Simulation summary

Compound  Symmetry  Functional  Result
GeMoSe5  P-1  r2SCAN+rVV10  density 5.06 g/cm³; ΔE vs. competing phases 24 meV atom⁻¹; E_coh 3.80 eV atom⁻¹
orthorhombic HgTiNa  Pbcm, No. 57  DFT (r2SCAN)  density 6.69 g/cm³; ΔE vs. competing phases 50 meV atom⁻¹; E_coh 2.22 eV atom⁻¹; N(E_F) 0.57 per eV per atom
monoclinic RuZnAg2O4  P21/m, No. 11  DFT (r2SCAN)  density 7.31 g/cm³; ΔE vs. competing phases 24 meV atom⁻¹; E_coh 4.00 eV atom⁻¹
NbBi2Sb  P4/nmm  r2SCAN+rVV10  density 9.54 g/cm³; ΔE vs. competing phases 223 meV atom⁻¹; E_coh 3.63 eV atom⁻¹; N(E_F) 0.45 per eV per atom
orthorhombic GaNb6Ca  Cmcm, No. 63  DFT (r2SCAN)  density 6.75 g/cm³; ΔE vs. competing phases 43 meV atom⁻¹; E_coh 5.54 eV atom⁻¹; N(E_F) 1.19 per eV per atom
triclinic SrMnC2O6  P-1, No. 2  r2SCAN+U  density 3.63 g/cm³; ΔE vs. competing phases 18 meV atom⁻¹
orthorhombic VNbSrNaO6  Fdd2, No. 43  DFT (r2SCAN)  density 4.90 g/cm³; ΔE vs. competing phases 33 meV atom⁻¹; E_coh 5.97 eV atom⁻¹
Sc2SnTe5  P-1  r2SCAN+rVV10  density 5.70 g/cm³; ΔE vs. competing phases 26 meV atom⁻¹; E_coh 4.00 eV atom⁻¹; N(E_F) 0.22 per eV per atom
Ag3GaSiO5  P-1  DFT (r2SCAN)  density 6.09 g/cm³; ΔE vs. competing phases 92 meV atom⁻¹; E_coh 4.46 eV atom⁻¹
orthorhombic W4ScB  Cmcm, No. 63  DFT (r2SCAN)  density 14.80 g/cm³; ΔE vs. competing phases 112 meV atom⁻¹; E_coh 7.13 eV atom⁻¹; N(E_F) 0.43 per eV per atom
orthorhombic MoScAgO5  P212121, No. 19  DFT (r2SCAN)  density 4.83 g/cm³; ΔE vs. competing phases 57 meV atom⁻¹; E_coh 5.61 eV atom⁻¹
rhombohedral Pb4Sr12Po3Te13  R-3m, No. 166  r2SCAN+rVV10  density 5.88 g/cm³; ΔE vs. competing phases 5 meV atom⁻¹; E_coh 3.96 eV atom⁻¹
hexagonal V3Mg2O8  P63mc, No. 186  r2SCAN+U  density 3.99 g/cm³; ΔE vs. competing phases 53 meV atom⁻¹
tetragonal SnLaCa2N  P4/mmm, No. 123  DFT (r2SCAN)  density 4.76 g/cm³; ΔE vs. competing phases -91 meV atom⁻¹; N(E_F) 0.03 per eV per atom
cubic CoFeSi  F-43m, No. 216  DFT (r2SCAN)  density 6.20 g/cm³; ΔE vs. competing phases 249 meV atom⁻¹; E_coh 4.83 eV atom⁻¹; N(E_F) 0.28 per eV per atom
In3WO6  P-1  r2SCAN+U  density 8.20 g/cm³; ΔE vs. competing phases 107 meV atom⁻¹